Simulation summary

Compound & Symmetry & Method & Volume [Å³/atom] \\
\hline
cubic Mg4Se3O & Pm-3m & vdW-DF2 & 19.4 \\